DFT results

crystal  case  method  remark  isotropic hyperfine coupling constant of ¹⁷⁷Hf [MHz]  ¹⁷⁷Hf dipolar HFC A_dip (A∥ = A_iso + 2A_dip) [MHz]
m-hafnia  tungsten-for-hafnium substitution neighboring a lanthanum-for-hafnium substitution, charge -2, spin 3/2, about C1 symmetry, nucleus: Hf with 7 O at 2.01 to 2.25 Å, 3.87 Å from the atom with the most spin  DD-PBE0 on HSE06 geometries  hardly checked against measurements for such a metal; the isotropic part lacks core polarization  5.21  -0.34